a-GaZnO (Ga:Zn = 5:1), Ga atom (bonded to 4 O at 1.82 to 1.92 Å) (the 2nd highest in coupling of 3 such), undefected host, quenched structure no. 6
functional: LAK on r2SCAN geometries
remark: such values missed their lab check; a learned potential made the glass
NQCC C_Q for Ga-71: -14.0 MHz

amorphous multicomponent oxide with In, Ga and Zn cations in a mole ratio of 1:1:4, O atom (bonded to 1 In and 3 Zn; to 1 In and 2 Zn without the defect; 2.58 Å from the defect) at interstitial H (charge -1; as H on metal; nearest metals Zn at 1.6 Å, Zn at 1.7 Å, In at 2.9 Å, In at 2.9 Å and Zn at 3.0 Å)
functional: DFT (r2SCAN)
remark: not checked against measurements; a learned potential made the glass; usually not the lowest form at this charge; without the cell's charged background, about 0.2 eV higher per unit of positive charge; with the core hole its sign may differ
O 1s binding energy shift without final-state effects, relative to the O average in the defect-free film: 0.01 eV
initial-state oxygen 1s core-electron binding energy minus that of the same atom without the defect: 0.07 eV

a-GaZnO (Ga:Zn = 1:1), Ga atom (neighbours O at 1.80, 1.91, 1.98, 2.03 and 2.09 Å; nearest metal Ga at 2.99 Å; 2.48 Å from the defect) at interstitial H (charge +1; as a hydroxyl; nearest metals Zn at 2.5 Å, Ga at 2.5 Å, Zn at 2.5 Å, Zn at 2.6 Å and Ga at 2.8 Å)
functional: LAK on r2SCAN geometries
remark: such values missed their lab check; a learned potential made the glass; includes a lasting rearrangement of the glass
NQCC C_Q for Ga-71: -12.5 MHz
η (EFG): 0.85

amorphous ZrF4, top Zr atom (originally bonded to 6 F) carrying 1 H (the surface has 1 F fewer), 1.39 nm² cell
functional: r2SCAN+rVV10
remark: one site of one small amorphous model
Bader charge q of the zirconium atom: 2.81 e
distance the Zr atom is displaced outwards: -0.34 Å
shortest bond distance from the Zr atom to the surface: 2.04 Å
residual coordination number of the Zr atom to the surface: 5

HfZrO4 (Pc), Y_Zr–La_Hf, polar orthorhombic phase, Hf and Zr in alternate (001) planes, charge -1, spin 1/2, about C1 symmetry, nucleus: La with 8 O at 2.22 to 3.07 Å, part of the defect, 4.71 Å from the atom with the most spin
functional: hybrid DFT (HSE06)
remark: this charge is never the stable one; the defect's images may have set the spin's place; the isotropic part lacks core polarization
lanthanum-139 principal hyperfine constant closest to zero: 10.9 MHz
¹³⁹La A-tensor principal component (intermediate in magnitude): 11.1 MHz
largest-magnitude principal value of the ¹³⁹La hyperfine tensor: 66.1 MHz

amorphous In2O3, In atom (with a share of the trapped electrons; neighbours O at 2.07, 2.11, 2.26 and 2.28 Å; nearest metal In at 3.14 Å; 1.95 Å from the defect) at an O vacancy (charge 0; the missing O was bonded to 4 In; nearest metals In at 2.0 Å, In at 2.2 Å, In at 2.5 Å, In at 2.5 Å and In at 3.4 Å)
functional: HSE06 ΔSCF on r2SCAN geometries
remark: not checked against measurements; a learned potential made the glass; it may ionize in a larger cell
In 3d binding energy relative to the average for indium in the defect-free film: -0.72 eV

substitutional Zr on the Ta site in amorphous Ta4N, site average
functional: DFT (r2SCAN)
remark: a learned potential made the glass
q_Bader(Zr): 1.15 e
atomic volume of Zr from Bader analysis: 14.3 Å^3
atomic magnetic moment of Zr: 0 μB
distance from Zr to its nearest neighbor: 2.19 Å

unsupported 6-cation-layer (001) slab cleaved from ferroelectric o-Hf0.5Zr0.5O2 (Pca21), polar axis c, Hf and Zr in alternate planes, 1×2 cell, with 2 × (OH⁻ added on the positive face and H⁺ added on the negative face), doped with 1 La for Hf and 1 interstitial H per 53 Å² cell, dopants in the outermost cation layer at the polarization's positive face
functional: r2SCAN+rVV10
remark: not checked against measurements
average change in bond vectors upon doping, cation layer 1 counted from the polarization-positive face: 0.32 Å
average change in bond vectors upon doping, cation layer 2 counted from the polarization-positive face: 0.14 Å
average change in bond vectors upon doping, cation layer 3 counted from the polarization-positive face: 0.05 Å
average change in bond vectors upon doping, cation layer 4 counted from the polarization-positive face: 0.02 Å
average change in bond vectors upon doping, cation layer 5 counted from the polarization-positive face: 0.01 Å
average change in bond vectors upon doping, cation layer 6 counted from the polarization-positive face: 0.00 Å

4H-SiC (P63mc), Ta on C's site, 4H polytype, quasi-cubic (k) C site, charge +2, 1 unpaired electron, Ta relaxed off the site, no free-carrier scattering, averaged over directions
functional: HSE06 (partly with r2SCAN force constants) + T-matrix and Boltzmann transport
remark: the same calculation in r2SCAN missed its lab check on dopants that give free carriers; the defect's scattering is probably a little low; leaves out scattering by the defect's spin or reorientation; rough, as it's largely extrapolated to long waves; from a small supercell, whose images affect the defect strongly
phononic thermal conductivity at room temperature with 1 × 10²¹ defects per cubic centimetre: 28.7 W/(m·K)

surface reaction MoO2Br2(ad) → MoOBr2(ad) + O(ad) on the Si termination of tetragonal MoSi2(112) in the presence of preadsorbed Si (16.9 atoms per nm²), A = 1.24 nm²
functional: harmonic transition-state theory on r2SCAN+rVV10//rev-vdW-DF2
remark: the same calculation in rev-vdW-DF2 missed its lab check on clean surfaces' barriers; the surface itself rearranges; the layer rearranges into a lower form than its reference; the layer has a lower arrangement that the search missed; the barrier may be too high, as the path starts above the reactants' lowest state; counts from the reactant's rearranged layer; the top may be too high, as its layer is in a higher form than the reactant's; may be too fast, as any rise to the separated fragments isn't counted
log10(kf/s⁻¹) at 200 °C: 5.8
log10(kf/s⁻¹) at 300 °C: 7.0
log10(kf/s⁻¹) at 400 °C: 7.8

aqueous cleavage of the As-O bond of As(OH)2-OAs(OH)2 (a cluster model of the native oxide of a III-V compound of As) by OH⁻, extra explicit waters: 3, etchant: 1 M, mechanism: associative
functional: PBE0-D3(BJ)/SMD//B3LYP-D4
remark: this method missed its lab check
Δ‡G at 25 °C (greatest increase from the reactants or any preceding local minimum): 50.9 kJ mol⁻¹
base-10 logarithm of the per-bond Eyring rate in s⁻¹ at 25 °C and an etchant concentration of 1 mol L⁻¹: 3.9

hexagonal BN, Si_B–O_N, at the measured lattice, charge +1, spin 1/2, about Cs symmetry, nucleus: B with 3 N at 1.42 to 1.47 Å, 2.65 Å from the atom with the most spin, mean of 2 alike
functional: hybrid DFT (HSE06)
remark: in a test radical the isotropic part was over 25% off the all-electron value
A(¹¹B) principal value (smallest in magnitude): 0.13 MHz
intermediate-magnitude principal value of the ¹¹B hyperfine tensor: -1.49 MHz
largest-magnitude principal value of the ¹¹B hyperfine tensor: -2.66 MHz
core polarisation term of the ¹¹B isotropic HFCC: -0.46 MHz